Calculated properties

Calculations on the Nb_Zr defect in monoclinic ZrO2 in P21/c (in its lowest form at each charge) with hybrid DFT (HSE06) (remark: not checked against measurements) yield a charge-state transition level (0/1-) referenced to the VBM of 4.48 eV, a pressure coefficient of the (0/-1) transition level relative to the valence band maximum of 18 meV/GPa and a pressure derivative of the (0/-1) level depth below the conduction-band minimum of -21 meV/GPa.
With HISS, we obtain for S_Si-Cl_i in Si-I (net spin 0 μB at charge +1 and 1 μB at charge 0) (remark: it has rearranged away from the named sites; this method missed its lab check) a charge-state transition level (1+/0) referenced to the VBM of 1.16 eV and a charge-state transition level (1+/0) under the CBM of 0.27 eV.
Calculations on the P_O defect in zircon-type HfSiO4 with r²SCAN with HSE06 band edges (remark: an unsure finite-size correction; the host's gap may be too narrow; this method missed its lab check) yield a charge-state transition level (5+/3+) referenced to the VBM of 2.74 eV, a charge-state transition level (5+/3+) under the CBM of 4.50 eV, a charge-state transition level (3+/1+) referenced to the VBM of 2.79 eV and a charge-state transition level (3+/1+) under the CBM of 4.46 eV.
Calculations on Nb on C's site in 4H-SiC in P63mc (on the 2a site with 4 Si neighbours at a mean 1.89 Å) with hybrid DFT (HSE06) (remark: less sure for a partly filled d or f shell; the host's gap may be too narrow) yield a charge-state transition level (2+/1+) referenced to the VBM of 1.32 eV and a charge-state transition level (2+/1+) under the CBM of 1.82 eV.
With DFT (r2SCAN), we obtain for the Ag_Ga defect in monoclinic Ga2O3 (in its lowest form at each charge) (remark: not checked against measurements) a charge-state transition level (0/1-) referenced to the VBM of 1.74 eV, a pressure coefficient of the (0/-1) transition level relative to the valence band maximum of 19 meV/GPa and a pressure derivative of the (0/-1) level depth below the conduction-band minimum of 26 meV/GPa.
Calculations on Cr on Mo's site beside O on S's site in free-standing monolayer 2H-MoS2 with rev-vdW-DF2 (remark: its spin or shape changed in this method; such values missed their lab check) yield a charge-state transition level (0/1-) referenced to the VBM of 1.76 eV, a charge-state transition level (0/1-) under the CBM of -0.03 eV and an ε(0/-1) − E_vac of -4.40 eV.
Calculations on Na on Zn's site next to a vacancy of O in wurtzite ZnO in P63mc (in its lowest form at each charge) with hybrid DFT (HSE06) (remark: not checked against measurements) yield a charge-state transition level (1+/1-) referenced to the VBM of 2.26 eV, a pressure coefficient of the (+1/-1) transition level relative to the valence band maximum of -52 meV/GPa and a pressure derivative of the (+1/-1) level depth below the conduction-band minimum of 68 meV/GPa.
With r²SCAN with HSE06 band edges, we obtain for the Ti_Dy defect in cubic Dy2O3 (on the 8a site with 6 O neighbours at a mean 2.28 Å) (remark: less sure for a partly filled d or f shell; the host's gap may be too narrow; this method missed its lab check) a charge-state transition level (1+/0) referenced to the VBM of 3.95 eV, a charge-state transition level (1+/0) under the CBM of 1.50 eV, a charge-state transition level (0/1-) referenced to the VBM of 5.24 eV and a charge-state transition level (0/1-) under the CBM of 0.21 eV.
With hybrid DFT (HSE06), we obtain for nitrogen substituting for oxygen in amorphous indium gallium zinc oxide (In:Ga:Zn = 1:1:4) (at an O site originally bonded to Ga at 1.82 Å, Zn at 1.90 Å, Zn at 1.94 Å) (remark: a learned potential made the glass; not checked against measurements, and a related check on crystals missed; one site in one model) a charge-state transition level (1+/1-) referenced to the VBM of 1.67 eV.
With DFT (r2SCAN), we obtain for the V_F defect in cubic CaF2 (in its lowest form at each charge) (remark: not checked against measurements) a charge-state transition level (1+/0) referenced to the VBM of 6.45 eV, a pressure coefficient of the (+1/0) transition level relative to the valence band maximum of 3 meV/GPa and a pressure derivative of the (+1/0) level depth below the conduction-band minimum of 64 meV/GPa.
With HISS, we obtain for the Mg_Hf defect in HfZrO4 in Pc (net spin 1 μB at charge +1 and 0 μB at charge 0, in a metastable form at charge 0) (remark: the same atoms are lower as another defect; this method missed its lab check) a charge-state transition level (1+/0) referenced to the VBM of 1.36 eV and a charge-state transition level (1+/0) under the CBM of 5.14 eV.
Calculations on substitutional Bi on the W site in freestanding 2H-WS2 monolayer with r²SCAN+rVV10 + SOC (remark: such values missed their lab check) yield a charge-state transition level (1+/0) referenced to the VBM of -0.11 eV, a charge-state transition level (1+/0) under the CBM of 1.82 eV, an ε(+1/0) − E_vac of -5.84 eV, a charge-state transition level (0/1-) referenced to the VBM of 0.79 eV, a charge-state transition level (0/1-) under the CBM of 0.92 eV and an ε(0/-1) − E_vac of -4.93 eV.
Calculations on the Si_N defect in alpha-GaN (net spin 0 μB at charge +3 and 1 μB at charge +2) with DFT (r2SCAN) (remark: it has rearranged away from the named sites; one charge is never the lowest (negative U); the same atoms are lower as another defect; this method missed its lab check) yield a charge-state transition level (3+/2+) referenced to the VBM of 0.84 eV and a charge-state transition level (3+/2+) under the CBM of 1.53 eV.
With DD-r²SCAN, we obtain for the Pt_i defect in beta-Si3N4 in P63/m (net spin 1 μB at charge +1 and 0 μB at charge 0) a charge-state transition level (1+/0) referenced to the VBM of 2.50 eV and a charge-state transition level (1+/0) under the CBM of 4.45 eV.
Calculations on substitutional Sb on the Mo site in freestanding 2H-MoSe2 monolayer with hybrid DFT (HSE06) (remark: the defect holds the carrier little better than the perfect sheet does; such values missed their lab check) yield a charge-state transition level (1-/2-) referenced to the VBM of 2.32 eV, a charge-state transition level (1-/2-) under the CBM of -0.34 eV and an ε(-1/-2) − E_vac of -3.41 eV.
Calculations on Ru on Cd's site in wurtzite CdS in P63mc with hybrid DFT (HSE06) (remark: less sure for a partly filled d or f shell) yield a charge-state transition level (2+/1+) referenced to the VBM of 0.70 eV, a charge-state transition level (2+/1+) under the CBM of 1.53 eV, a charge-state transition level (1+/0) referenced to the VBM of 1.03 eV and a charge-state transition level (1+/0) under the CBM of 1.20 eV.
Calculations on Al on Mo's site in 2H-MoTe2 in P63/mmc with hybrid DFT (HSE06) (remark: not checked against measurements) yield a charge-state transition level (0/1-) referenced to the VBM of 0.42 eV, a charge-state transition level (0/1-) under the CBM of 0.79 eV, a charge-state transition level (1-/2-) referenced to the VBM of 0.87 eV and a charge-state transition level (1-/2-) under the CBM of 0.34 eV.
With DFT (r2SCAN), we obtain for Mo_i in a-Si:H ([H] = 10 at.%) (mean over cells' lowest sites) (remark: not checked against measurements; a learned potential made the glass; charge or spin leaves the guest in some cells) a charge-state transition level (2+/1+) referenced to the VBM of 0.20 eV and a charge-state transition level (1+/0) referenced to the VBM of 0.39 eV.
With r²SCAN+rVV10 + SOC, we obtain for Te interstitial within a freestanding 2H-WTe2 monolayer (remark: the same atoms are lower as another defect; such values missed their lab check) a charge-state transition level (1+/0) referenced to the VBM of 0.11 eV, a charge-state transition level (1+/0) under the CBM of 0.75 eV, an ε(+1/0) − E_vac of -4.48 eV, a charge-state transition level (0/1-) referenced to the VBM of 0.85 eV, a charge-state transition level (0/1-) under the CBM of 0.00 eV and an ε(0/-1) − E_vac of -3.74 eV.
With hybrid DFT (HSE06), we obtain for In_Hf-V_O in monoclinic HfO2 (on the O site with 3 Hf neighbours at a mean 2.08 Å, net spin 0 μB at charge +1 and 1 μB at charge 0) (remark: one charge is never the lowest (negative U)) a charge-state transition level (1+/0) referenced to the VBM of 3.80 eV and a charge-state transition level (1+/0) under the CBM of 1.92 eV.
With dielectric-dependent range-separated hybrid r²SCAN, we obtain for an interstitial Se atom located within the sheet of suspended monolayer GaSe (remark: such values missed their lab check) a charge-state transition level (0/1-) referenced to the VBM of 3.30 eV, a charge-state transition level (0/1-) under the CBM of 0.43 eV, an ε(0/-1) − E_vac of -3.49 eV, a charge-state transition level (1-/2-) referenced to the VBM of 3.48 eV, a charge-state transition level (1-/2-) under the CBM of 0.26 eV and an ε(-1/-2) − E_vac of -3.31 eV.
With DFT (r2SCAN), we obtain for the P_Ga defect in ZB GaAs (net spin 0 μB at charge +2 and 1 μB at charge +1) (remark: this method missed its lab check) a charge-state transition level (2+/1+) referenced to the VBM of 0.43 eV and a charge-state transition level (2+/1+) under the CBM of 0.53 eV.
Calculations on the Si_i defect in cubic BAs with DD-RSH-CAM (remark: a lower state may be missing; this method missed its lab check) yield a charge-state transition level (2+/0) referenced to the VBM of 0.93 eV, a charge-state transition level (2+/0) under the CBM of 0.87 eV, a charge-state transition level (0/1-) referenced to the VBM of 1.59 eV and a charge-state transition level (0/1-) under the CBM of 0.20 eV.
Calculations on the P_Se defect in 2H-WSe2 with hybrid DFT (HSE06) (remark: may be too deep; not checked against measurements) yield a charge-state transition level (0/1-) referenced to the VBM of 0.22 eV and a charge-state transition level (0/1-) under the CBM of 1.29 eV.